Calculated properties

- wurtzite-type Al0.75Sc0.25N containing Hf at 6.25% of cation sites and charge-balancing cation vacancies at 2.08% of cation sites, film orientation (0001), biaxial strain -2%, one Al32Sc12Hf3N48 SQS, switching path: uniform, via layered hexagonal: HSE06 on r²SCAN+rVV10 geometries (remark: not checked against measurements) energy barrier for polarization reversal 317.8 meV per formula unit
- Sr-substituted polar orthorhombic Hf0.5Zr0.5O2 with Sr on 3.12% of cation sites and 1.56% of the O sites vacant to compensate it, (001) epitaxial film, biaxial strain of -3%, alloy modelled by one Zr16Hf15SrO63 SQS, spatially uniform switching by oxygen transit through the metal planes, via Pbcm: DFT (PBEsol) (remark: not checked against measurements) energy barrier for polarization reversal 112.3 meV per formula unit, relative energy of the reversed state (initial state = 0, dopants not redistributed) 0.6 meV per formula unit, Psp (half the switching charge along c) 63.4 μC/cm2
- polar o-ZrO2 co-doped on the cation sublattice with Si (3.12%) and Ce (3.12%), zero stress, single Zr30SiCeO64 SQS cell, homogeneous polarization switching with polar and spacer layers interchanged: DFT (PBEsol) (remark: not checked against measurements) energy barrier for polarization reversal 20.6 meV per formula unit, relative energy of the reversed state (initial state = 0, dopants not redistributed) 1.4 meV per formula unit, Psp (half the switching charge along c) 47.4 μC/cm2
- polar orthorhombic (Pca21) ZrO2, (011) film, -3% biaxial strain, lowest-barrier unconstrained switching path found, 32 f.u.: r2SCAN meta-GGA (remark: not checked against measurements; the path passes a structure below both polar states) energy barrier for polarization reversal 9.4 meV per formula unit
- polar o-Hf0.5Zr0.5O2 co-doped on the cation sublattice with Al (3.12%) and P (3.12%), zero stress, single Hf15Zr15AlPO64 SQS cell, homogeneous polarization switching with polar and spacer layers interchanged: r2SCAN meta-GGA (remark: not checked against measurements; the band's highest image may be no saddle; another path to the same state is lower) energy barrier for polarization reversal 57.2 meV per formula unit
- Gd-substituted polar orthorhombic Hf0.5Zr0.5O2 with Gd on 12.5% of cation sites and 3.12% of the O sites vacant to compensate it, (111) film, +2% biaxial strain, one Hf14Zr14Gd4O62 SQS, lowest-barrier unconstrained switching path found, 32 f.u.: DFT (PBEsol) (remark: not checked against measurements; the polar phase is strongly distorted) energy barrier for polarization reversal 48.1 meV per formula unit
- polar o-ZrO2 co-doped on the cation sublattice with La (3.12%) and V (3.12%), 0 GPa, one Zr30LaVO64 quasirandom supercell, lowest of the unconstrained ferroelectric switching paths found, 32 formula units: r²SCAN+rVV10 (remark: not checked against measurements) energy barrier for polarization reversal 12.8 meV per formula unit
- Pr-substituted polar orthorhombic HfO2 with Pr on 6.25% of cation sites and 1.56% of the O sites vacant to compensate it, unstressed, one Hf30Pr2O63 SQS, uniform polarization inversion, polar → tetragonal → reversed polar: DFT-LDA (remark: not checked against measurements; the tetragonal structure is distorted) energy barrier for polarization reversal 52.0 meV per formula unit, relative energy of the reversed state (initial state = 0, dopants not redistributed) 35.8 meV per formula unit, Psp (half the switching charge along c) 50.8 μC/cm2